{"formula": "CaPtIn", "sg": "Pnma", "case": "r2SCAN structure, axes b < a < c", "xc": "r2SCAN + spin-orbit coupling + Boltzmann transport with a constant mean free path", "remark": "the same calculation in r2SCAN missed its lab check; so anisotropic that a polycrystal's value can lie far from the mean", "ordinary weak-field Hall coefficient at 295 K (negative if electron-like) (field along a) [×10⁻¹⁰ m³/C]": 4.66, "ordinary weak-field Hall coefficient at 295 K (negative if electron-like) (field along b) [×10⁻¹⁰ m³/C]": -4.08, "ordinary weak-field Hall coefficient at 295 K (negative if electron-like) (field along c) [×10⁻¹⁰ m³/C]": 3.43, "ordinary weak-field Hall coefficient at 295 K (negative if electron-like) (averaged over directions) [×10⁻¹⁰ m³/C]": 1.34}
{"formula": "orthorhombic La3Pd5Si", "sg": "Imma", "case": "relaxed using the r2SCAN functional, a the shortest axis and b the longest", "xc": "r2SCAN + spin-orbit coupling + Boltzmann transport with a constant relaxation time", "remark": "the same calculation in r2SCAN missed its lab check on Hall coefficients for a constant mean free path", "ordinary weak-field Hall coefficient at 295 K (negative if electron-like) (field along a) [×10⁻¹⁰ m³/C]": -14.5, "ordinary weak-field Hall coefficient at 295 K (negative if electron-like) (field along b) [×10⁻¹⁰ m³/C]": -6.04, "ordinary weak-field Hall coefficient at 295 K (negative if electron-like) (field along c) [×10⁻¹⁰ m³/C]": -9.52, "ordinary weak-field Hall coefficient at 295 K (negative if electron-like) (averaged over directions) [×10⁻¹⁰ m³/C]": -10.0}
{"formula": "monoclinic Nb2Te3", "sg": "C2/m", "case": "r2SCAN-optimized geometry with lattice parameters b < c < a", "xc": "r2SCAN + spin-orbit coupling + Boltzmann transport with a constant relaxation time", "remark": "the same calculation in r2SCAN missed its lab check on Hall coefficients for a constant mean free path; without dispersion, so weakly bound layers or chains may lie too far apart; the mean Hall coefficient's sign depends on the scattering that is assumed; so anisotropic that a polycrystal's value can lie far from the mean", "ordinary weak-field Hall coefficient at 295 K (negative if electron-like) (averaged over directions) [×10⁻¹⁰ m³/C]": -20.4}
{"formula": "hexagonal SnNb3S6", "sg": "P63/mcm", "case": "r2SCAN-optimized geometry", "xc": "r2SCAN + Boltzmann transport with a constant relaxation time", "remark": "this method missed its lab check on Hall coefficients for a constant mean free path; so anisotropic that a polycrystal's value can lie far from the mean; numerically unsure, as it hardly conducts in one direction", "ordinary weak-field Hall coefficient at 295 K (negative if electron-like) (field along a) [×10⁻¹⁰ m³/C]": 7.02, "ordinary weak-field Hall coefficient at 295 K (negative if electron-like) (field along c) [×10⁻¹⁰ m³/C]": 14.0, "ordinary weak-field Hall coefficient at 295 K (negative if electron-like) (averaged over directions) [×10⁻¹⁰ m³/C]": 9.36}
{"formula": "LiIn", "sg": "Fd-3m", "case": "r2SCAN structure", "xc": "LAK + Boltzmann transport with a constant relaxation time", "remark": "the same calculation in r2SCAN missed its lab check on Hall coefficients for a constant mean free path; the lattice has imaginary phonons at 295 K in one or more functionals; the mean Hall coefficient's sign depends on the scattering that is assumed", "ordinary weak-field Hall coefficient at 295 K (negative if electron-like) [×10⁻¹⁰ m³/C]": 38.5}
{"formula": "tetragonal CaRu2P2", "sg": "I4/mmm", "case": "r2SCAN-optimized geometry", "xc": "HSE06 + Boltzmann transport with a constant relaxation time", "remark": "the same calculation in r2SCAN missed its lab check on Hall coefficients for a constant mean free path", "ordinary weak-field Hall coefficient at 295 K (negative if electron-like) (field along a) [×10⁻¹⁰ m³/C]": 3.35, "ordinary weak-field Hall coefficient at 295 K (negative if electron-like) (field along c) [×10⁻¹⁰ m³/C]": -2.00, "ordinary weak-field Hall coefficient at 295 K (negative if electron-like) (averaged over directions) [×10⁻¹⁰ m³/C]": 1.56}
{"formula": "purple plague (AuAl2)", "sg": "Fm-3m", "case": "r2SCAN-optimized geometry", "xc": "PBEsol + Boltzmann transport with a constant relaxation time", "remark": "the same calculation in r2SCAN missed its lab check on Hall coefficients for a constant mean free path", "ordinary weak-field Hall coefficient at 295 K (negative if electron-like) [×10⁻¹⁰ m³/C]": 1.58}
{"formula": "rhombohedral Bi3Se4", "sg": "R-3m", "case": "r2SCAN-optimized geometry", "xc": "r2SCAN + Boltzmann transport with a constant mean free path", "remark": "this method missed its lab check; without dispersion, so weakly bound layers or chains may lie too far apart; so anisotropic that a polycrystal's value can lie far from the mean", "ordinary weak-field Hall coefficient at 295 K (negative if electron-like) (field along a) [×10⁻¹⁰ m³/C]": -10.3, "ordinary weak-field Hall coefficient at 295 K (negative if electron-like) (field along c) [×10⁻¹⁰ m³/C]": 3.79, "ordinary weak-field Hall coefficient at 295 K (negative if electron-like) (averaged over directions) [×10⁻¹⁰ m³/C]": -5.63}